First-principles data

GGA-PBE predicts that Li2Co3TaO8 (space group R-3m, no. 166) (under uniaxial strain of +1% in the [0001] direction) has an orientationally averaged effective hole mass (harmonic average) of 2.467 m0.
r²SCAN+D3(BJ) predicts that γ-GaSe (space group R3m, no. 160) ((0001) plane strained biaxially by -1.2%) has an orientationally averaged effective hole mass (harmonic average) of 0.336 m0, an energy difference ΔE with respect to the unstrained lattice of 3.021 meV atom⁻¹ and an average in-plane stress (tensile positive) of -1.604 GPa. In the lab, GaSe (phase not stated) shows a hole mass of 0.5 m_e (density-of-states, approximate value, p-type, Hall constant).